Calculated properties

Within r2SCAN+rVV10, monoclinic (P21/c) Hf0.5Zr0.5O2 with La on 6.25% of the cation sites, Ce on 3.12% of the cation sites and compensating vacancies on 1.56% of the O sites (stress-free, one quasi-random Zr15Hf14La2CeO63 cell) is found to have an average bond length of Hf of 2.130 Å.